First-principles data

| Crystal | Space group | Case | Theory | Remark | Result |
|---|---|---|---|---|---|
| Na2CuP2O7 | C2/c | - | r²SCAN | - | net magnetization 0.00 Bohr magnetons per atom |
| orthorhombic ZnInF3 | Cmcm | electron transport | HSE06+SOC | - | maximum power factor per unit relaxation time (PF/τ) at room temperature 82 ×10¹⁰ W/(m K² s); maximum power factor per unit relaxation time (PF/τ) at 600 K 140 ×10¹⁰ W/(m K² s); maximum power factor per unit relaxation time (PF/τ) at 900 K 180 ×10¹⁰ W/(m K² s) |
| tetragonal indium vanadate (InVO4) | I41/amd | - | HSE | - | ε_inf 4.21; index of refraction (n) 2.05; birefringence Δn 0.125; sub-gap reflectivity R 0.119; clamped-ion polarisability 9.05 Å³ per formula unit |
| tetragonal ScAg2 | I4/mmm | - | r²SCAN | without LO-TO splitting | top zone-centre optical mode 213 cm^-1 |
| tetragonal YIrSi3 | I4mm | - | r²SCAN | - | SC gap 0.063 meV; London penetration depth λL 56 nm; coherence length ξ 1600 nm; electronic heat capacity coefficient renormalised by electron-phonon coupling 4.0 mJ/(K² mol of formula units); total DOS at the Fermi level (both spins) 0.24 per eV per atom; plasma frequency 4.2 eV |
| monoclinic lithium boron nitride (Li3BN2) | P21/c | holes in the valence band | r2SCAN+SOC | - | thermoelectric power (TEP) at room temperature with doping of 1e+18 per cubic centimetre 647 μV K⁻¹; thermoelectric power (TEP) at room temperature with doping of 1e+19 per cubic centimetre 449 μV K⁻¹; thermoelectric power (TEP) at room temperature with doping of 1e+20 per cubic centimetre 254 μV K⁻¹; thermoelectric power (TEP) at room temperature with doping of 1e+21 per cubic centimetre 84 μV K⁻¹ |
| Cu3NbTe3Se | R3m | - | HSE06+SOC | - | intrinsic electrical conductivity divided by the relaxation time at 900 K 0.0013 ×10¹⁸ per Ω m s |
| orthorhombic Sr3Al2N4 | Pnna | - | r²SCAN | - | average linear thermal expansivity at room temperature 9.1 ppm/K; average linear thermal expansion coefficient between 300 and 1000 K 10.4 ppm/K; αL (full QHA, 300 K) 9.5 ppm/K; average Gruneisen parameter at room temperature 1.21; (∂P/∂T)_V at room temperature 2.5 MPa/K; volumetric expansion from zero-point vibrations relative to the static lattice 0.71 % of volume |
| orthorhombic ordered HgTe0.25S0.75 | Pmn21 | electron transport | r2SCAN+SOC | The undoped crystal's own electrons and holes change the coefficient by 10 μV/K or more up to 10¹⁸ per cm³ at 300 K, up to 10¹⁹ at 600 K and up to 10¹⁹ at 900 K, and the second set's often at heavier doping and lower temperature too. Those values hang on the gap, and on giving electrons and holes the same relaxation time. r2SCAN usually makes a gap too narrow | maximum power factor per unit relaxation time (PF/τ) at room temperature 0.68 ×10¹⁰ W/(m K² s); maximum power factor per unit relaxation time (PF/τ) at 600 K 2.0 ×10¹⁰ W/(m K² s); maximum power factor per unit relaxation time (PF/τ) at 900 K 4.2 ×10¹⁰ W/(m K² s) |
| orthorhombic gallium antimonate (GaSbO4) | Cmmm | at 300 K | r²SCAN | - | median group velocity of heat-carrying phonons along the direction of highest thermal conductivity 3.7 km/s; median relaxation time of heat-carrying phonons along the highest-κ direction 11 ps |
| triclinic Gd2NBr3 | P-1 | at 300 K | r2SCAN+rVV10 | - | median group velocity of heat-carrying phonons along the direction of highest thermal conductivity 1.6 km/s; median relaxation time of heat-carrying phonons along the highest-κ direction 3.4 ps |
| wurtzite-stannite copper zinc silicon selenide | - | - | r²SCAN | - | static dielectric constant 10.1 |